1. Ti₂PtAgAl₂ (112̄0) surface (P6̄m2), 8.8 Å film: optB88-vdW density of electronic states g(E) within roughly 0.2 eV on either side of the Fermi level 0.972 states/eV per atom
2. Zr₃Te, (110) thin film, about 10 Å thick, with Se for the outermost Te: LDA density of electronic states g(E) within roughly 0.2 eV on either side of the Fermi level 1.219 states/eV per atom
3. AgNCO (P21/m), neutral C vacancy, 32-atom cell: r²SCAN+D3(BJ) net magnetic moment of the simulation cell (spin only) 2 μB, largest atomic spin magnetic moment 0.488 μB
4. rhombohedral Sb, substitutional cobalt, 1 in 32: HSE (remark: doubtful) substitutional energy 1.9 eV
5. Sr₃Cu₂Fe₂As₄ (P3̄m1), neutral strontium monovacancy (next to 6 As, 3 Cu and 3 Fe), 33-atom cell: BEEF-vdW density of electronic states g(E) within roughly 0.4 eV on either side of the Fermi level 0.498 states/eV per atom, spin polarization near the Fermi level -24.47 %, net magnetic moment of the simulation cell (spin only) 17.82 μB, largest atomic spin magnetic moment 2.806 μB
6. CoCuSnBi (P3m1): GGA-PBEsol formation energy per atom 0.0 eV per atom
7. elpasolite-type K2LiFeF6 (Fm-3m), O substituting for F, 1 in 24: GGA-PBEsol net magnetic moment of the simulation cell (spin only) 19 μB, largest atomic spin magnetic moment 4.026 μB
8. Fe2Co (I4/mmm), (110) surface, 7.9 Å film: PBEsol+DMFT largest local d moment surviving at long times in the paramagnet 2.571 μB, largest instantaneous d-shell magnetic moment 2.780 μB
9. MoRh₄Pt₄ (100) surface (I4/mmm), 8.2 Å film: r²SCAN γ_surf 2.5 J/m^2
10. Bi2Te3-type In2Te3 (R-3m), Ge substituting for In, 1 in 14: BEEF-vdW density of electronic states g(E) within roughly 0.4 eV on either side of the Fermi level 0.387 states/eV per atom
11. Hf2CoNiSi2 (R3m), neutral Ni-on-Si antisite (next to 3 Co and 1 Ni), 24-atom cell: r²SCAN average outward displacement of the defect's nearest neighbors -0.056 Å, maximum atomic displacement in the host lattice 0.107 Å
12. Ga₄NP₂As (Pm), neutral phosphorus monovacancy (site 1 of 2), 32-atom cell, from the pure elements: r²SCAN+D3(BJ)-ATM formation energy 3.0 eV